Simulation summary

HSE06 predicts that interstitial H near the a-ZrO2/a-Al2O3 interface (3.3 Å into the amorphous ZrO2 from interface 1, bonded to 1 O at charge +1, bonded to 2 Zr at charge -1) (remark: one site in one model; a metastable level; this method missed its lab check; includes rebonding) has a vertical level above valence band of amorphous ZrO2 (charge 0 to -1) of 4.13 eV, a relaxation energy after the vertical transition (charge 0 to -1) of 2.19 eV, a vertical level above valence band of amorphous ZrO2 (charge -1 to 0) of 0.36 eV, a relaxation energy after the vertical transition (charge -1 to 0) of 1.58 eV and a mass-weighted displacement ΔQ between the charge states (0/-1) of 7.4 amu^½ Å.